RbZnP in P-6m2, (11-20) surface, 12.2 Å film
functional: DFT-LDA
electron affinity: 2.5 eV

Mg2Cd2STe3 in Cm, (0 1 0) facet, 6.7 Å thick
functional: HISS
electron affinity: 3.2 eV

CsClF2 in Pnnm, (010) surface, 7.6 Å film
functional: DFT-LDA
electron affinity: 3.1 eV

Mg2TaN3, (100) surface slab, approximately 10 Å in thickness, {11-20}-oriented in the parent hexagonal frame, calcium in place of the outermost magnesium
functional: DFT (PBEsol)
electron affinity: 1.1 eV

RbNa2H3 in Immm, (010) surface, 9.5 Å film
functional: DFT (r2SCAN)
electron affinity: 0.5 eV

Sc3Ga2N5 in Immm, (001) surface, 7.7 Å film
functional: hybrid DFT (HSE06)
electron affinity: 2.4 eV

Cu2CrS4 in P-42m, isolated sheet, thickness of 2 layers
functional: rVV10
electron affinity: 5.2 eV

InAl3BAs5 in R3m, (11-20) facet, 5.9 Å thick
functional: DFT (PBEsol)
electron affinity: 4.6 eV

Li2NiO2 in P-3m1, (0001) facet, 14.8 Å thick
functional: hybrid DFT (HSE06)
electron affinity: 0.8 eV

CuHg2InSe4 in Cm, (010) surface, 4.2 Å film
functional: DFT (r2SCAN)
electron affinity: 3.9 eV

Mn2CuAs2O8 in P-1, (0 0 1) facet, 6.2 Å thick
functional: hybrid DFT (HSE06)
electron affinity: 4.7 eV

In2Ga2P3As, (11-20) film, about 10 Å thick (on the ordered crystal's own axes), with N for the outermost As
functional: DFT (r2SCAN)
electron affinity: 3.9 eV